First-principles data

Q: What does rev-vdW-DF2 with spin-orbit coupling give for a 5-layer stack of MoSe2 in AbA BcB AbA CaC AbA stacking (sites lettered from the bottom, anions in capitals) (remark: not checked against measurements)?
A: The conduction band minimum relative to the vacuum above (at 0.56 of the way from Γ to K) is -4.323 eV, the share of the conduction band minimum on layer 1 from the bottom is 4 %, the share of the conduction band minimum on layer 2 from the bottom is 12 %, the share of the conduction band minimum on layer 3 from the bottom is 30 %, the share of the conduction band minimum on layer 4 from the bottom is 40 % and the share of the conduction band minimum on layer 5 from the bottom is 14 %.

Q: What does DD-r²SCAN give for P on In's site next to P on In's site in zinc-blende InP (space group F-43m) (in its lowest form at each charge)?
A: The transition level above valence band (0/-2) is 1.29 eV, the pressure coefficient of the transition level's height above the valence band (0/-2) is 41 meV/GPa and the pressure coefficient of the transition level's depth below the conduction band (0/-2) is 47 meV/GPa.